C on Si's site near the interface of nitrided SiO2 on the polar faces of 4H-SiC, 3.2 Å into the 4H-SiC from interface 1, the Si face, (0001), of 4H-SiC against nitrided SiO2
functional: HSE
remark: one site in one model; this method missed its lab check
(+1/0) charge transition level above the VBM of 4H-SiC: 0.51 eV
(0/-1) charge transition level above the VBM of 4H-SiC: 2.74 eV

interstitial carbon close to the interface of Al2O3 with the (0001) face of 4H-SiC, 1.0 Å into the amorphous Al2O3 from interface 1, the Si face, (0001), of 4H-SiC against Al2O3, bonded to 1 O + 1 Si at charge +2, bonded to 1 Al + 1 H + 1 O + 1 Si at charge -2
functional: TASK
remark: one site in one model; includes a wider rearrangement of the stack; the defect moves or rebonds away from this site; the same calculation in HSE06 missed its lab check
(0/-1) charge transition level above the VBM of 4H-SiC: 2.07 eV